First-principles data

Compound & Method & Result \\
\hline
O/Pt(1 ML)/Ru(0001) (1000 L O2 dosed at 450 K) & PET-MAD (a learned potential) & differential O adsorption energy at the final coverage -0.785 eV; mean adsorption energy of oxygen -1.30 eV \\
Σ17(410) copper grain boundary with sulfur segregated to interstitial site 1 & LDA (SIESTA, on a learned potential's structure, basis: double-ζ polarised) & GB resistance-area product (RA) 0.6745 fΩ m² \\
Na moving between two O atoms bonded to the same Si⁴⁺ at the Si(001)/SiO2 interface (model A, around site 5, with Si–O–Si angles of 131° and 146°) & PET-MAD (a learned potential) & E_form vs. the atom in crystalline Si -2.94 eV; migration barrier 1.67 eV \\
silicon contacted by amorphous Ti0.50Si0.50 (sample 22) with Ga in place of Si at site 1 of plane 3 (4 neighboring Si atoms) & HSE06+SOC & segregation energy relative to the bulk -0.493 eV; n-SBH change 0.598 eV \\
Σ11(113) Co GB with co-segregated N (interstitial position 1) and Si (small-volume substitutional site) in a 2-fold cell & r2SCAN & GB segregation energy E_seg per defect -0.251 eV; interfacial energy of the grain boundary 0.162 J/m²; volume expansion per unit boundary area 0.807 Å \\
Co Σ19(331) GB with C substituting for Co at the open site & PET-OMATPES (a learned potential) & GB segregation energy E_seg per defect -0.734 eV; interfacial energy of the grain boundary 0.506 J/m²; volume expansion per unit boundary area 0.244 Å \\
O hopping along Si⁰-Si²⁺-NH(for O) at a Si(111)/SiO2 interface, model A (entry 70: Si-Si 2.31 Å, Si-O-Si 148°) at +1.0% strain & PET-MAD (a learned potential) & E_form vs. the atom in crystalline Si -0.902 eV; net energy change on hopping 3.18 eV \\
O/Hf(0001) at +2% strain & HSE06 (our DFT code) & ΔE_ads(O, θ = 1/4 ML) -6.45 eV; adsorption energy of oxygen on increasing the coverage from 1/4 to 1/2 ML -6.28 eV; ΔE_ads(O, 1/2 → 1 ML) -5.54 eV \\
Si hop via Si1+–O–Si4+ at the (110) Si/SiO2 interface (model A, strain ε = -0.1%, across 8, θ_Si–O–Si = 135°) & PET-MAD (a learned potential) & net energy change on hopping 1.58 eV; migration barrier 1.83 eV \\
B atom hopping along the Si³⁺-O-Si³⁺ bridge at site 21 in model E of the SiO2/Si(110) interface (Si-O-Si angle 139°) & PET-MAD (a learned potential) & E_form vs. the atom in crystalline Si 2.50 eV; net energy change on hopping 0.124 eV \\
Pb diffusion via the Si²⁺-O-Si⁴⁺ pathway (across 15, ∠Si-O-Si = 142°) at the rough SiO2/Si(001) interface & PET-MAD (a learned potential) & net energy change on hopping 0.797 eV; migration barrier 1.33 eV \\
Sb-doped a-Ti0.50(Si,Ge)0.50/Si0.5Ge0.5 contact stack (wide sample 8, dopant occupying Ge site 4 in the film, next to 1 Ti, 3 Ge and 1 Si) & PET-MAD (a learned potential, unrelaxed) & segregation energy relative to the bulk -1.12 eV \\
a-SiO2 model A at +2.0% applied strain with Te migrating along O-Si(IV)-O around site 1 (Si-O-Si = 119° and 138°) & HSE06 & E_form vs. the atom in crystalline Si 1.48 eV; net energy change on hopping -0.0654 eV; migration barrier 0.374 eV \\
oxygen adsorbed on Pt(111) & BEEF-vdW (VASP) & ΔE_ads(O, θ = 1/4 ML) -1.00 eV; adsorption energy of oxygen on increasing the coverage from 1/4 to 1/2 ML -0.476 eV; ΔE_ads(O, 1/2 → 1 ML) 0.538 eV; work function change at 1/4 ML 0.22 eV; ν_⊥(O) at 1/4 ML 432 1/cm \\
silicon contacted by amorphous Pt0.50Si0.50 (sample 1) with Sb in place of Si at site 1 of plane 4 (4 neighboring Si atoms) & HSE06+SOC & segregation energy relative to the bulk -0.734 eV; n-SBH change -1.20 eV \\
(10-15) grain boundary in Ru with C in hole 1 and C in hole 2 and S for its roomy atom & PET-MAD (a learned potential) & GB segregation energy E_seg per defect -0.996 eV; interfacial energy of the grain boundary 0.238 J/m²; volume expansion per unit boundary area 0.802 Å \\
SiH2 insertion into H3C-SnH3 & HSE06 (Psi4) & insertion barrier ΔE‡ 4.56 kJ mol⁻¹; reaction energy ΔE -272.75 kJ mol⁻¹; S–T splitting of the inserting fragment 65.48 kJ mol⁻¹ \\
(10-14) grain boundary of ruthenium & LDA (SIESTA, unrelaxed, basis: double-ζ polarised) & GB resistance-area product (RA) 0.5758 fΩ m² \\
O/Ni(111) at +3% strain & the mean of r2SCAN and BEEF-vdW & ΔE_ads(O, θ = 1/4 ML) -2.52 eV; adsorption energy of oxygen on increasing the coverage from 1/4 to 1/2 ML -1.68 eV; ΔE_ads(O, 1/2 → 1 ML) -0.244 eV; work function change at 1/4 ML 0.87 eV; ν_⊥(O) at 1/4 ML 468 1/cm; energy change on swapping the surface and subsurface layers under oxygen 0.00 eV atom⁻¹ \\
O/Pt(1 ML)/Ir(111) (3 L O2 dosed at 350 K) & r2SCAN (VASP) & differential O adsorption energy at the final coverage -0.727 eV; mean adsorption energy of oxygen -0.66 eV \\
P for Si in plane 1 (site 3, with 3 Ni, 2 Ge and 1 Si as neighbours) at a contact of amorphous Ni0.50(Si,Ge)0.50 on Si0.5Ge0.5, sample 3 & PET-MAD (a learned potential, unrelaxed) & segregation energy relative to the bulk -0.485 eV \\
C hopping along Si³⁺-O-Si⁴⁺ at a Si(110)/SiO2 interface, model A (across 13: Si-O-Si 142°) at -0.1% strain & PET-MAD (a learned potential) & E_form vs. the atom in crystalline Si 4.73 eV; migration barrier 0.247 eV \\
a (10-14) grain boundary in Ru with O in hole 1 and O in hole 2 & PET-MAD (a learned potential) & GB segregation energy E_seg per defect -1.62 eV; interfacial energy of the grain boundary -0.321 J/m²; volume expansion per unit boundary area 0.671 Å \\
a Σ5(310) grain boundary in Cu with O in hole 1 & LDA (SIESTA, unrelaxed, minimal basis) & GB resistance-area product (RA) 0.6026 fΩ m² \\
substitutional Sn on Si site 11 (7 Ti and 2 Si neighbors) in the film of the amorphous Ti0.50Si0.50/Si contact (sample 17) & r2SCAN (VASP, relaxed, spin orbit: False) & segregation energy relative to the bulk 1.07 eV; n-SBH change 0.022 eV; ΔV (doped − undoped) 7.01 Å³ \\
Ga hop along O–Sc–O (Sc for Si⁴⁺, Si(110)/SiO2 interface, model C, around site 24, θ(Si–O–Si) = 140°, 161°) & PET-MAD (a learned potential) & net energy change on hopping -0.194 eV; migration barrier 0.82 eV \\
As hopping along Si⁰-Si²⁺-O at a Si(111)/SiO2 interface, model A (entry 8: Si-Si 2.41 Å, Si-O-Si 130°) at -5.0% strain & PET-MAD (a learned potential) & E_form vs. the atom in crystalline Si 3.34 eV; net energy change on hopping 0.759 eV \\
N hopping along Si³⁺-B(for O)-Si⁴⁺ at a thick Si(001)/SiO2 interface, model B (across 33: Si-O-Si 173°) at +5.0% strain & PET-MAD (a learned potential) & net energy change on hopping -0.263 eV; migration barrier 1.80 eV \\
P-decorated Σ11(113) boundary in Rh (interstitial position 1) & r2SCAN (our DFT code, on a learned potential's structure) & GB resistance-area product (RA) 0.5742 fΩ m² \\
oxygen adsorbed on Ag(111) after dosing 30 L O2 at 400 K & kinetic Monte Carlo on PET-MAD (a learned potential) & θ_O 0.21 ML \\
Si⁴⁺→O→Al hop of Se in Al-substituted a-SiO2 (Al on Si⁴⁺ site, model B, across no. 2, θ(Si–O–Si) = 117°) & r2SCAN (VASP, relaxed) & net energy change on hopping -1.41 eV; migration barrier 0.131 eV \\
Ru (10-12) GB with C_i (site 1) + V_Ru (loose site) in a 2× cell & PET-MAD (a learned potential) & GB segregation energy E_seg per defect -0.352 eV; interfacial energy of the grain boundary 1.46 J/m²; volume expansion per unit boundary area 0.564 Å \\